An In atom (bonded to 5 O; 3.09 Å from the defect) at an O vacancy (charge 0; the missing O was bonded to 1 In, 1 Ga and 1 Zn; nearest metals Zn at 1.6 Å, Ga at 1.8 Å, In at 2.5 Å, Zn at 2.6 Å and In at 3.1 Å) in underdense amorphous InGaZnO4 of density 5.24 g/cm³ was studied in DFT-r2SCAN (remark: such values missed their lab check, which had only other elements; a learned potential made the glass; the sign means little, as η is near 1), where its C_Q(¹¹⁵In) equals -158 MHz and its quadrupole asymmetry parameter η equals 0.99.